Simulation summary

Compound & Case & Functional & Remark & Result \\
\hline
silanol-terminated SiO2(101) in the α-cristobalite structure, αOH = 4.9 OH/nm² (single silanols only) & reaction O-Zr(NMe2)3* → O-ZrH(NMe2)2* + MeN=CH2 (β-hydride elimination; following O-H* + Zr(NMe2)4 → O-Zr(NMe2)3* + HNMe2; the grafted Zr is bonded to one O and one OH of the surface), slab model with a 1.63 nm² lateral cell & RPBE//r2SCAN+rVV10 & not checked against measurements & activation barrier 1.74 eV; reverse barrier (from the adsorbed products) 0.35 eV; overall barrier (largest rise from any state to a later one, desorption included) 1.74 eV \\
Si(111) surface with each topmost Si atom bonded to one H atom & etch step (*Si)GeH(OH)2 → *Si(OH) + GeH(OH)(g) (GeH(OH) leaving), simulation box with 1.15 nm² in-plane area & RPBE//r2SCAN+rVV10 & r2SCAN+rVV10 missed its lab check on barriers & activation barrier 1.15 eV; overall barrier (largest rise from any state to a later one, desorption included) 1.15 eV \\